Calculated properties

Compound, System, Functional, Remark, Result
a free-standing (011) film of 8 cation layers cut from polar orthorhombic (Pca21) ZrO2, "polar axis c, 1×2 cell, with 3 × (F⁻ added on the positive face and O replaced by F on the negative face) per 76 Å² cell", r²SCAN+rVV10, the same calculation in HSE06 missed its lab check; it may have no barrier to the lower form; only metastable; the k-mesh can miss a band edge, bulk-referenced IP on the positive side of the polarization 7.47 eV; E_vac − E_VBM(bulk) at the negative polar surface 7.04 eV
freestanding TiO2 thin film with (100) surfaces and 2 cation layers derived from the orthorhombic α-PbO2-type structure (Pbcn), "indices based on a 4.5 × 5.5 × 4.9 Å unit cell, bare surfaces", r²SCAN+rVV10, "not checked against measurements; the film left that phase as it relaxed, and what it became depends on the search; the k-mesh can miss a band edge", ionisation energy (mean of both faces) 8.23 eV; electron affinity E_vac − E_C (avg. of both sides) 4.67 eV; calculated band gap (counting any surface states) 3.56 eV
unsupported 6-cation-layer HfO2 (010) slab cleaved from the monoclinic P21/c phase, 2 O_ads (peroxide)/26 Å² on each face, r²SCAN+rVV10, not checked against measurements; the k-mesh can miss a band edge, ionisation energy (mean of both faces) 7.76 eV; electron affinity E_vac − E_C (avg. of both sides) 3.92 eV; calculated band gap (counting any surface states) 3.83 eV
unsupported (011) nanosheet comprising 4 cationic layers of orthorhombic Pca21-Hf0.5Zr0.5O2, "c-axis polarization, alternating hafnium and zirconium planes, uptake of 1 OH⁻ per 37 Å² on the positive face and as many H⁺ on the negative face", HSE06 on r²SCAN+rVV10 geometries, not checked against measurements; sensitive to the arrangement of H; the k-mesh can miss a band edge, ionization potential (IP) on the positive-polarization side 7.88 eV; ionisation energy I of the surface with negative bound charge 6.61 eV; χ (P⁺ surface) 2.67 eV; χ (P⁻ surface) 1.41 eV; calculated band gap (counting any surface states) 5.20 eV
"free-standing wz-ZnO(10-10) (bulk space group P6_3mc, thickness of 6 cation layers)", "2×1 supercell, 2 NH3 adsorbed on each surface per 34 Å² cell", r²SCAN+rVV10, not checked against measurements; sensitive to the arrangement of H; the k-mesh can miss a band edge, ionisation energy (mean of both faces) 4.58 eV; electron affinity E_vac − E_C (avg. of both sides) 3.02 eV; calculated band gap (counting any surface states) 1.56 eV
freestanding SnO2 thin film with (100) surfaces and 4 cation layers derived from the orthorhombic α-PbO2-type structure (Pbcn), "indices based on a 4.7 × 5.7 × 5.2 Å unit cell, bare surfaces", one-shot HSE06 on r²SCAN+rVV10 orbitals and geometries, this method missed its lab check; the k-mesh can miss a band edge, IE from the bulk valence band edge (two-face mean) 9.80 eV